HgSi3C3 in Pm-3n, temperature: 300, mass of: Hg, mass: 50.0; Boltzmann equation in r2SCAN, with Hg's mass set to 50; directionally averaged κL at 300 K from the r2SCAN phonon BTE with one element's mass altered: 77.30 W m⁻¹ K⁻¹; r2SCAN Boltzmann-transport lattice thermal conductivity κl along the best-conducting direction at 300 K after mass substitution on one element: 77.30 W m⁻¹ K⁻¹; lowest directional κL at 300 K (r2SCAN, phonon BTE, mass of one element altered): 77.30 W m⁻¹ K⁻¹; r2SCAN-BTE phonon thermal conductivity anisotropy factor (highest/lowest direction) at 300 K after changing the atomic mass of one element: 1.00; direction-averaged κL at 300 K without isotope scattering (r2SCAN phonon BTE, modified atomic mass for one element): 80.14 W m⁻¹ K⁻¹; mean fractional linewidth ⟨Γ/ω⟩ at T = 300 K from the phonon BTE (r2SCAN, one element assigned a different mass): 0.30 %
MoSeS in P-3m1, trigonal, temperature: 300, mass of: Mo, mass: 183.8; Boltzmann equation in r2SCAN+rVV10, with Mo's mass set to 183.8; directionally averaged κL at 300 K from the r2SCAN phonon BTE with one element's mass altered: 42.73 W m⁻¹ K⁻¹; r2SCAN Boltzmann-transport lattice thermal conductivity κl along the best-conducting direction at 300 K after mass substitution on one element: 63.60 W m⁻¹ K⁻¹; lowest directional κL at 300 K (r2SCAN, phonon BTE, mass of one element altered): 1.01 W m⁻¹ K⁻¹; r2SCAN-BTE phonon thermal conductivity anisotropy factor (highest/lowest direction) at 300 K after changing the atomic mass of one element: 63.23; direction-averaged κL at 300 K without isotope scattering (r2SCAN phonon BTE, modified atomic mass for one element): 66.07 W m⁻¹ K⁻¹; mean fractional linewidth ⟨Γ/ω⟩ at T = 300 K from the phonon BTE (r2SCAN, one element assigned a different mass): 0.20 %
BeSiN2 in P-4m2, tetragonal, temperature: 300, mass of: Si, mass: 72.6; Boltzmann equation in r2SCAN, with Si's mass set to 72.6; directionally averaged κL at 300 K from the r2SCAN phonon BTE with one element's mass altered: 186.46 W m⁻¹ K⁻¹; r2SCAN Boltzmann-transport lattice thermal conductivity κl along the best-conducting direction at 300 K after mass substitution on one element: 228.14 W m⁻¹ K⁻¹; lowest directional κL at 300 K (r2SCAN, phonon BTE, mass of one element altered): 103.11 W m⁻¹ K⁻¹; r2SCAN-BTE phonon thermal conductivity anisotropy factor (highest/lowest direction) at 300 K after changing the atomic mass of one element: 2.21; direction-averaged κL at 300 K without isotope scattering (r2SCAN phonon BTE, modified atomic mass for one element): 222.15 W m⁻¹ K⁻¹; mean fractional linewidth ⟨Γ/ω⟩ at T = 300 K from the phonon BTE (r2SCAN, one element assigned a different mass): 0.18 %
ordered InAs0.5P0.5 in P-4m2, tetragonal, temperature: 300, mass of: P, mass: 1.0; Boltzmann equation in r2SCAN+rVV10, with P's mass set to 1; directionally averaged κL at 300 K from the r2SCAN phonon BTE with one element's mass altered: 36.78 W m⁻¹ K⁻¹; r2SCAN Boltzmann-transport lattice thermal conductivity κl along the best-conducting direction at 300 K after mass substitution on one element: 37.67 W m⁻¹ K⁻¹; lowest directional κL at 300 K (r2SCAN, phonon BTE, mass of one element altered): 35.01 W m⁻¹ K⁻¹; r2SCAN-BTE phonon thermal conductivity anisotropy factor (highest/lowest direction) at 300 K after changing the atomic mass of one element: 1.08; direction-averaged κL at 300 K without isotope scattering (r2SCAN phonon BTE, modified atomic mass for one element): 36.89 W m⁻¹ K⁻¹; mean fractional linewidth ⟨Γ/ω⟩ at T = 300 K from the phonon BTE (r2SCAN, one element assigned a different mass): 1.00 %
Be2SnSiP4 in I-4, temperature: 300, mass of: Sn, mass: 28.1; Boltzmann equation in r2SCAN, with Sn's mass set to 28.1; directionally averaged κL at 300 K from the r2SCAN phonon BTE with one element's mass altered: 72.75 W m⁻¹ K⁻¹; r2SCAN Boltzmann-transport lattice thermal conductivity κl along the best-conducting direction at 300 K after mass substitution on one element: 75.73 W m⁻¹ K⁻¹; lowest directional κL at 300 K (r2SCAN, phonon BTE, mass of one element altered): 66.81 W m⁻¹ K⁻¹; r2SCAN-BTE phonon thermal conductivity anisotropy factor (highest/lowest direction) at 300 K after changing the atomic mass of one element: 1.13; direction-averaged κL at 300 K without isotope scattering (r2SCAN phonon BTE, modified atomic mass for one element): 74.33 W m⁻¹ K⁻¹; mean fractional linewidth ⟨Γ/ω⟩ at T = 300 K from the phonon BTE (r2SCAN, one element assigned a different mass): 0.30 %
Sc3AlO6 in R-3, rhombohedral, temperature: 300, mass of: Al, mass: 58.9; Boltzmann equation in r2SCAN, with Al's mass set to 58.9; directionally averaged κL at 300 K from the r2SCAN phonon BTE with one element's mass altered: 15.67 W m⁻¹ K⁻¹; r2SCAN Boltzmann-transport lattice thermal conductivity κl along the best-conducting direction at 300 K after mass substitution on one element: 16.23 W m⁻¹ K⁻¹; lowest directional κL at 300 K (r2SCAN, phonon BTE, mass of one element altered): 14.55 W m⁻¹ K⁻¹; r2SCAN-BTE phonon thermal conductivity anisotropy factor (highest/lowest direction) at 300 K after changing the atomic mass of one element: 1.12; direction-averaged κL at 300 K without isotope scattering (r2SCAN phonon BTE, modified atomic mass for one element): 15.67 W m⁻¹ K⁻¹; mean fractional linewidth ⟨Γ/ω⟩ at T = 300 K from the phonon BTE (r2SCAN, one element assigned a different mass): 1.29 %
B6TeO12 in Pnnm, orthorhombic, temperature: 300, mass of: B, mass: 27.0; Boltzmann equation in r2SCAN, with B's mass set to 27; directionally averaged κL at 300 K from the r2SCAN phonon BTE with one element's mass altered: 30.07 W m⁻¹ K⁻¹; r2SCAN Boltzmann-transport lattice thermal conductivity κl along the best-conducting direction at 300 K after mass substitution on one element: 35.47 W m⁻¹ K⁻¹; lowest directional κL at 300 K (r2SCAN, phonon BTE, mass of one element altered): 26.61 W m⁻¹ K⁻¹; r2SCAN-BTE phonon thermal conductivity anisotropy factor (highest/lowest direction) at 300 K after changing the atomic mass of one element: 1.33; direction-averaged κL at 300 K without isotope scattering (r2SCAN phonon BTE, modified atomic mass for one element): 31.35 W m⁻¹ K⁻¹; mean fractional linewidth ⟨Γ/ω⟩ at T = 300 K from the phonon BTE (r2SCAN, one element assigned a different mass): 0.74 %
IrBO3 in R-3c, temperature: 300, mass of: Ir, mass: 102.9; Boltzmann equation in r2SCAN, with Ir's mass set to 102.9; directionally averaged κL at 300 K from the r2SCAN phonon BTE with one element's mass altered: 64.02 W m⁻¹ K⁻¹; r2SCAN Boltzmann-transport lattice thermal conductivity κl along the best-conducting direction at 300 K after mass substitution on one element: 66.12 W m⁻¹ K⁻¹; lowest directional κL at 300 K (r2SCAN, phonon BTE, mass of one element altered): 59.81 W m⁻¹ K⁻¹; r2SCAN-BTE phonon thermal conductivity anisotropy factor (highest/lowest direction) at 300 K after changing the atomic mass of one element: 1.11; direction-averaged κL at 300 K without isotope scattering (r2SCAN phonon BTE, modified atomic mass for one element): 64.60 W m⁻¹ K⁻¹; mean fractional linewidth ⟨Γ/ω⟩ at T = 300 K from the phonon BTE (r2SCAN, one element assigned a different mass): 0.47 %
La2GaAlO6 in R-3, temperature: 300, mass of: Ga, mass: 27.0; Boltzmann equation in r2SCAN, with Ga's mass set to 27; directionally averaged κL at 300 K from the r2SCAN phonon BTE with one element's mass altered: 5.35 W m⁻¹ K⁻¹; r2SCAN Boltzmann-transport lattice thermal conductivity κl along the best-conducting direction at 300 K after mass substitution on one element: 6.37 W m⁻¹ K⁻¹; lowest directional κL at 300 K (r2SCAN, phonon BTE, mass of one element altered): 4.84 W m⁻¹ K⁻¹; r2SCAN-BTE phonon thermal conductivity anisotropy factor (highest/lowest direction) at 300 K after changing the atomic mass of one element: 1.32; direction-averaged κL at 300 K without isotope scattering (r2SCAN phonon BTE, modified atomic mass for one element): 5.36 W m⁻¹ K⁻¹; mean fractional linewidth ⟨Γ/ω⟩ at T = 300 K from the phonon BTE (r2SCAN, one element assigned a different mass): 2.74 %
VO in P63/mmc, temperature: 300, mass of: O, mass: 79.0; Boltzmann equation in r2SCAN, with O's mass set to 79 (remark: without scattering by spins); directionally averaged κL at 300 K from the r2SCAN phonon BTE with one element's mass altered: 36.75 W m⁻¹ K⁻¹; r2SCAN Boltzmann-transport lattice thermal conductivity κl along the best-conducting direction at 300 K after mass substitution on one element: 46.87 W m⁻¹ K⁻¹; lowest directional κL at 300 K (r2SCAN, phonon BTE, mass of one element altered): 31.70 W m⁻¹ K⁻¹; r2SCAN-BTE phonon thermal conductivity anisotropy factor (highest/lowest direction) at 300 K after changing the atomic mass of one element: 1.48; direction-averaged κL at 300 K without isotope scattering (r2SCAN phonon BTE, modified atomic mass for one element): 37.00 W m⁻¹ K⁻¹; lattice thermal conductivity along the a axis at 300 K from the Boltzmann transport equation in r2SCAN with the atomic mass of one element changed: 31.70 W m⁻¹ K⁻¹
LiScS2 in P3m1, trigonal, temperature: 300, grain: 20, mass of: Li, mass: 23.0; Boltzmann equation in r2SCAN+rVV10, with Li's mass set to 23; directionally averaged κL at 300 K from the r2SCAN phonon BTE with one element's mass altered: 7.43 W m⁻¹ K⁻¹; r2SCAN Boltzmann-transport lattice thermal conductivity κl along the best-conducting direction at 300 K after mass substitution on one element: 9.22 W m⁻¹ K⁻¹; lowest directional κL at 300 K (r2SCAN, phonon BTE, mass of one element altered): 3.83 W m⁻¹ K⁻¹; r2SCAN-BTE phonon thermal conductivity anisotropy factor (highest/lowest direction) at 300 K after changing the atomic mass of one element: 2.41; direction-averaged κL at 300 K without isotope scattering (r2SCAN phonon BTE, modified atomic mass for one element): 7.52 W m⁻¹ K⁻¹; mean fractional linewidth ⟨Γ/ω⟩ at T = 300 K from the phonon BTE (r2SCAN, one element assigned a different mass): 2.06 %
BaTaNbSe4 in Pbcm, orthorhombic, temperature: 300, mass of: Ba, mass: 226.0; Boltzmann equation in r2SCAN, with Ba's mass set to 226; directionally averaged κL at 300 K from the r2SCAN phonon BTE with one element's mass altered: 3.11 W m⁻¹ K⁻¹; r2SCAN Boltzmann-transport lattice thermal conductivity κl along the best-conducting direction at 300 K after mass substitution on one element: 4.02 W m⁻¹ K⁻¹; lowest directional κL at 300 K (r2SCAN, phonon BTE, mass of one element altered): 1.83 W m⁻¹ K⁻¹; r2SCAN-BTE phonon thermal conductivity anisotropy factor (highest/lowest direction) at 300 K after changing the atomic mass of one element: 2.19; direction-averaged κL at 300 K without isotope scattering (r2SCAN phonon BTE, modified atomic mass for one element): 3.18 W m⁻¹ K⁻¹; mean fractional linewidth ⟨Γ/ω⟩ at T = 300 K from the phonon BTE (r2SCAN, one element assigned a different mass): 0.79 %
ordered Mg0.5Zn0.5O in P3m1, trigonal, temperature: 300, grain: 20, mass of: Mg, mass: 65.4; Boltzmann equation in r2SCAN, with Mg's mass set to 65.4; directionally averaged κL at 300 K from the r2SCAN phonon BTE with one element's mass altered: 48.57 W m⁻¹ K⁻¹; r2SCAN Boltzmann-transport lattice thermal conductivity κl along the best-conducting direction at 300 K after mass substitution on one element: 49.96 W m⁻¹ K⁻¹; lowest directional κL at 300 K (r2SCAN, phonon BTE, mass of one element altered): 45.78 W m⁻¹ K⁻¹; r2SCAN-BTE phonon thermal conductivity anisotropy factor (highest/lowest direction) at 300 K after changing the atomic mass of one element: 1.09; direction-averaged κL at 300 K without isotope scattering (r2SCAN phonon BTE, modified atomic mass for one element): 55.04 W m⁻¹ K⁻¹; mean fractional linewidth ⟨Γ/ω⟩ at T = 300 K from the phonon BTE (r2SCAN, one element assigned a different mass): 0.74 %
rhombohedral MoS2, temperature: 300, mass of: S, mass: 16.0; Boltzmann equation in r2SCAN+rVV10, with S's mass set to 16; directionally averaged κL at 300 K from the r2SCAN phonon BTE with one element's mass altered: 97.81 W m⁻¹ K⁻¹; r2SCAN Boltzmann-transport lattice thermal conductivity κl along the best-conducting direction at 300 K after mass substitution on one element: 145.18 W m⁻¹ K⁻¹; lowest directional κL at 300 K (r2SCAN, phonon BTE, mass of one element altered): 3.08 W m⁻¹ K⁻¹; r2SCAN-BTE phonon thermal conductivity anisotropy factor (highest/lowest direction) at 300 K after changing the atomic mass of one element: 47.13; direction-averaged κL at 300 K without isotope scattering (r2SCAN phonon BTE, modified atomic mass for one element): 205.12 W m⁻¹ K⁻¹; mean fractional linewidth ⟨Γ/ω⟩ at T = 300 K from the phonon BTE (r2SCAN, one element assigned a different mass): 0.16 %
CaHfO3 in R-3, temperature: 300, mass of: Ca, mass: 300.0; Boltzmann equation in r2SCAN, with Ca's mass set to 300; directionally averaged κL at 300 K from the r2SCAN phonon BTE with one element's mass altered: 6.73 W m⁻¹ K⁻¹; r2SCAN Boltzmann-transport lattice thermal conductivity κl along the best-conducting direction at 300 K after mass substitution on one element: 6.91 W m⁻¹ K⁻¹; lowest directional κL at 300 K (r2SCAN, phonon BTE, mass of one element altered): 6.35 W m⁻¹ K⁻¹; r2SCAN-BTE phonon thermal conductivity anisotropy factor (highest/lowest direction) at 300 K after changing the atomic mass of one element: 1.09; direction-averaged κL at 300 K without isotope scattering (r2SCAN phonon BTE, modified atomic mass for one element): 6.88 W m⁻¹ K⁻¹; mean fractional linewidth ⟨Γ/ω⟩ at T = 300 K from the phonon BTE (r2SCAN, one element assigned a different mass): 1.75 %
BaSrCu4O8 in Cmmm, temperature: 300, mass of: Sr, mass: 137.3; Boltzmann equation in r2SCAN, with Sr's mass set to 137.3; directionally averaged κL at 300 K from the r2SCAN phonon BTE with one element's mass altered: 11.73 W m⁻¹ K⁻¹; r2SCAN Boltzmann-transport lattice thermal conductivity κl along the best-conducting direction at 300 K after mass substitution on one element: 26.98 W m⁻¹ K⁻¹; lowest directional κL at 300 K (r2SCAN, phonon BTE, mass of one element altered): 3.30 W m⁻¹ K⁻¹; r2SCAN-BTE phonon thermal conductivity anisotropy factor (highest/lowest direction) at 300 K after changing the atomic mass of one element: 8.17; direction-averaged κL at 300 K without isotope scattering (r2SCAN phonon BTE, modified atomic mass for one element): 11.93 W m⁻¹ K⁻¹; mean fractional linewidth ⟨Γ/ω⟩ at T = 300 K from the phonon BTE (r2SCAN, one element assigned a different mass): 1.62 %